- Sr2RuSe4 (I4/mmm): OFR2 density of states N(E) averaged over approximately E_F ± 0.2 eV 0.811 states/eV per atom
- Cr3V5 (#123), uniaxial [110] strain of +2%, laterally clamped: PBEsol density of states N(E) averaged over approximately E_F ± 0.2 eV 1.153 states/eV per atom, ΔE vs. the undeformed cell 3.916 meV per atom, uniaxial tensile stress (negative in compression) 5.206 GPa
- BaMgCu (P4/nmm): HSE06 density of states N(E) averaged over approximately E_F ± 0.2 eV 0.615 states/eV per atom
- ordered Hf1.5Ti0.5Ru (#38): rMS-RPBEl density of states N(E) averaged over approximately E_F ± 0.2 eV 0.945 states/eV per atom
- Hg4SrAs2 (R-3m), -0.8% uniaxial strain along [11-20]: r2SCAN density of states N(E) averaged over approximately E_F ± 0.2 eV 0.286 states/eV per atom, uniaxial tensile stress (negative in compression) -0.168 GPa
- IrFe3 (#194): vdW-DF3-opt2 density of states N(E) averaged over approximately E_F ± 0.2 eV 1.211 states/eV per atom
- Au5Cr3 (#65), biaxially strained by +3% in the (001) plane: r2SCAN (remark: not the ground state) density of states N(E) averaged over approximately E_F ± 0.2 eV 0.476 states/eV per atom, DOS spin polarization near E_F 33.57 %, maximum local spin moment 3.947 Bohr magnetons
- Zn2Sc2SiGe (#187), cell parameters taken from Eu2Zn2SiGe: PBEsol density of states N(E) averaged over approximately E_F ± 0.2 eV 0.668 states/eV per atom
- Co2FeTa2 (#71): OFR2 density of states N(E) averaged over approximately E_F ± 0.2 eV 0.887 states/eV per atom, DOS spin polarization near E_F 3.91 %, maximum local spin moment 1.955 Bohr magnetons
- Ti4C2AsSe (#187): LDA density of states N(E) averaged over approximately E_F ± 0.2 eV 0.459 states/eV per atom
- Pt5Au (Cmmm): LDA density of states N(E) averaged over approximately E_F ± 0.2 eV 1.450 states/eV per atom
- HfPd3 (Pm-3m): TM density of states N(E) averaged over approximately E_F ± 0.2 eV 0.199 states/eV per atom, mean Fermi speed 3.484 10⁵ m/s
- AlRhTa4 (#97): SOGGA11 density of states N(E) averaged over approximately E_F ± 0.2 eV 1.013 states/eV per atom
- IrReMoGe (#216), cell parameters taken from MoMnIrGe: PBEsol+SOC density of states N(E) averaged over approximately E_F ± 0.2 eV 1.003 states/eV per atom
- FeCaC (#129): r2SCAN density of states N(E) averaged over approximately E_F ± 0.2 eV 0.550 states/eV per atom
- GaRu2Sc3 (#123), biaxially strained by -2% in the (001) plane: HSE06 density of states N(E) averaged over approximately E_F ± 0.2 eV 0.379 states/eV per atom, ΔE vs. the undeformed cell 10.79 meV per atom, mean in-plane normal stress in the tension-positive convention -5.325 GPa
- TiYF6 (#225): revTPSS density of states N(E) averaged over approximately E_F ± 0.2 eV 0.909 states/eV per atom, DOS spin polarization near E_F 100 %, maximum local spin moment 0.889 Bohr magnetons
- AlNiIrCo (#47): MS-B86bl density of states N(E) averaged over approximately E_F ± 0.2 eV 0.721 states/eV per atom, mean Fermi speed 3.625 10⁵ m/s, DOS spin polarization near E_F -16.64 %, maximum local spin moment 1.634 Bohr magnetons
- RhTl2Cl2Br4 (#12): N12 density of states N(E) averaged over approximately E_F ± 0.2 eV 0.868 states/eV per atom
- Co3Ir3WTa (#38), P = 10 GPa: HSE06 density of states N(E) averaged over approximately E_F ± 0.2 eV 0.148 states/eV per atom, DOS spin polarization near E_F 28.62 %, maximum local spin moment 1.742 Bohr magnetons
- Co4Pt3Ni3 (P3m1): rVV10 density of states N(E) averaged over approximately E_F ± 0.2 eV 1.178 states/eV per atom, DOS spin polarization near E_F -67.26 %, maximum local spin moment 1.842 Bohr magnetons
- CaLaAl4 (F-43m): r2SCAN density of states N(E) averaged over approximately E_F ± 0.2 eV 0.631 states/eV per atom
- Mo6NbTaTi (#149), biaxially strained by -0.75% in the (0001) plane: r2SCAN density of states N(E) averaged over approximately E_F ± 0.2 eV 0.638 states/eV per atom, ΔE vs. the undeformed cell 1.735 meV per atom, mean in-plane normal stress in the tension-positive convention -2.140 GPa
- aluminium (Al) (#229), P = 10 GPa: HSEsol density of states N(E) averaged over approximately E_F ± 0.2 eV 0.332 states/eV per atom, mean Fermi speed 18.19 10⁵ m/s
- In5FeY3 (#189): LDA (remark: not the ground state) density of states N(E) averaged over approximately E_F ± 0.2 eV 0.908 states/eV per atom, DOS spin polarization near E_F -61.19 %, maximum local spin moment 1.489 Bohr magnetons
- BiHfCa2O6 (#146), uniaxially strained by +3% along [1-100]: WC density of states N(E) averaged over approximately E_F ± 0.2 eV 0.376 states/eV per atom
- Sn7Si2C (R3m): HSE06 density of states N(E) averaged over approximately E_F ± 0.2 eV 0.167 states/eV per atom
- Al5NiPt2Co2 (#38), uniaxially strained by -1.2% along [010]: HSE06 density of states N(E) averaged over approximately E_F ± 0.2 eV 0.200 states/eV per atom, DOS spin polarization near E_F 12.73 %
- Pd3SrGe (#74): PBEsol density of states N(E) averaged over approximately E_F ± 0.2 eV 0.417 states/eV per atom, Hill shear modulus 32.97 GPa, aggregate Young's modulus Y (VRH) 87.81 GPa, Poisson's ratio ν_H in the Hill approximation 0.332, polycrystalline longitudinal sound velocity 4.088 km/s, isotropic aggregate V_S 2.052 km/s
- ordered In0.5Al0.5Se (#123), cell parameters taken from InSbSe2: r2SCAN density of states N(E) averaged over approximately E_F ± 0.2 eV 0.493 states/eV per atom, mean Fermi speed 7.582 10⁵ m/s
- Ta2W5 (C2/m): PBEsol density of states N(E) averaged over approximately E_F ± 0.2 eV 0.402 states/eV per atom
- triiron carbide (Fe3C) (#167), ↑↑ spin arrangement: LDA density of states N(E) averaged over approximately E_F ± 0.2 eV 0.857 states/eV per atom, DOS spin polarization near E_F -39.29 %, maximum local spin moment 1.687 Bohr magnetons